DFT results

Ta4Nb2C3 (P3m1), neutral Ta-on-Nb antisite (site 1 of 2), 36-atom cell, from the pure elements
functional: r²SCAN
formation energy: -0.16 eV

Ir3Si(101) surface (I4/mcm), 4.4-Å-thick slab
functional: r²SCAN
density of states within about 0.2 eV of the Fermi level: 1.023 states/eV per atom

Sc2ZrPd (P4/mmm)
functional: GGA-PBEsol
density of states within about 0.2 eV of the Fermi level: 1.109 states/eV per atom
mean Fermi velocity: 3.023 10⁵ m/s
shear modulus (Hill average): 42.79 GPa
Young's modulus (Hill average): 111.2 GPa
elastic constant C11: 158.0 GPa
elastic constant C12: 62.67 GPa

Cu2HgSiS3Se (Cm)
functional: r²SCAN
volume: 20.0 Å³ per atom

MnIr3 (P-6m2), molybdenum substitutional on manganese, 1 out of 9
functional: HSE
substitution energy: -2.78 eV

Pb3SnSe4(100) surface (I4/mmm), 9.1-Å-thick slab
functional: r²SCAN
ionization potential: 4.27 eV

stannite Cu2CdSnS4 (I-42m), beryllium substitutional on cadmium, 1 out of 4
functional: HSE
remark: doubtful
theoretical widest gap near the Fermi level: 1.072 eV
measured: undoped Cu2CdSnS4 (tetragonal, I-42m): band gap = 1.39 eV

Ca5InSi2 (Fmmm), neutral calcium-on-indium antisite defect, 32-atom cell, μ_i = μ_i(pure element)
functional: WC
remark: doubtful: it includes the strain energy of another functional's geometry
formation energy: 2.13 eV

SrCaGe (P-62m), (10-10) surface, 6.9 Å film
functional: HSE03+SOC
remark: doubtful
work function: 2.52 eV

BeHgS2 (I-42d)
functional: GGA-PBEsol
lowest optical phonon at the zone centre (negative if imaginary): 45.05 cm⁻¹

VPd6Au2 (C2/m)
functional: GGA-PBEsol
formation energy: -0.15 eV per atom

CsRbPtC2 (P3m1)
functional: r²SCAN
theoretical widest gap near the Fermi level: 1.338 eV
theoretical gap between filled and empty levels: 1.338 eV

NbIn (I4/mmm), gallium substitutional on indium, 1 out of 12
functional: GGA-PBEsol
substitution energy: -0.16 eV

Ti2TaMn(110) surface (P4/mmm), 4.2-Å-thick slab
functional: r²SCAN
mean distance to the nearest neighbour: 2.462 Å
distance between the film's outermost nuclei: 2.022 Å
shortest distance between two atoms: 2.380 Å

CaNi2In2(110) surface (C2/m), 11.1-Å-thick slab
functional: GGA-PBEsol
surface energy: 1.14 J/m²

ordered Ge2.5Si1.5C(010) surface (Imm2), 3.6-Å-thick slab
functional: HISS
work function: 4.39 eV